Calculations on Ti5PdSb2 [I4/mcm, #140] with PBE yield a calculated density of 6.80 g/cm³, a formation energy with respect to competing phases of 3 meV/atom, a cohesive energy (E_coh) of 4.93 eV/atom and a total DOS at the Fermi energy of 1.36 per eV per atom.

Calculations on Eu2Pt2SiP [P-6m2, #187] with PBE yield a mean atomic volume of 21.4 Å3/atom.

Calculations on Bi3O4Cl [P4/mmm] with r2SCAN yield a ΔH_f of -1.35 eV/atom.

With r2SCAN+U+rVV10, we obtain for MnFeCl6 [P3_1, #144] a calculated E_g (direct) of 0.39 eV.